{"formula": "an O vacancy near the interface of SiO2 on Si0.5Ge0.5(001) strained to Si", "case": "0.9 Å into the Si0.5Ge0.5 from interface 1, total charge 0, reaction: among the atoms of Si-Si + NH3, a step that breaks N-H and forms Si-H", "xc": "HISS", "remark": "one path at one site in one model; not checked against measurements", "total-energy change from initial to final state [eV]": -0.58}
{"formula": "amorphous In-Ga oxide (In:Ga = 1:5)", "case": "Ga atom (bonded to 4 O; to 5 O without the defect; 2.01 Å from the defect) at an O vacancy (charge +2; the missing O was bonded to 1 In and 2 Ga; nearest metals In at 1.9 Å, Ga at 2.0 Å, Ga at 2.6 Å, Ga at 2.7 Å and In at 3.3 Å)", "xc": "DFT (r2SCAN)", "remark": "not checked against measurements; a learned potential made the glass; includes a lasting rearrangement of the glass; without the cell's charged background, about 0.2 eV higher per unit of positive charge; with the core hole its sign may differ", "initial-state Ga 1s core-level binding energy shift relative to the Ga average in the defect-free film [eV]": 0.09, "change in the atom's initial-state Ga 1s binding energy on introducing the defect [eV]": 0.38}
{"formula": "β-Si3N4(0001) with 6.0 F and 6.0 NH per nm²", "case": "surface F atom (bonded to Si, and to Al of the adsorbate; level with the adsorbate-free surface's top heavy atom) beside intact adsorbed AlCl3, adsorbed at an areal density of 0.67/nm²", "xc": "r²SCAN+rVV10", "bond length d(F-Si) [Å]": 1.67, "F–Al(ads) bond length [Å]": 1.88}
{"formula": "gaseous TaClBr3", "case": "name: tribromochlorotantalum", "xc": "binary-encounter-Bethe (BEB) theory on G0W0 levels//ωB97X-D3(BJ)", "remark": "not checked against measurements", "maximum of the total ionization cross section σ_ion(E) for electron collisions [Å²]": 20.8, "energy of the electron-impact ionisation cross-section maximum [eV]": 62}